First-principles data

- monoclinic ZrO2, pair made of F on the O site and Ga on the Zr site, charge +1, spin 1/2, on the O site with 3 Zr at a mean 2.09 Å, about C1 symmetry, nucleus: Zr with 7 O at 2.04 to 2.33 Å, 2.33 Å from the atom with the most spin: HSE06 hybrid DFT (remark: a lower, rearranged state exists; the isotropic part lacks core polarization) Zr-91 spin-dipolar hyperfine constant A_dip (A∥ = A_iso + 2A_dip) 0.39 MHz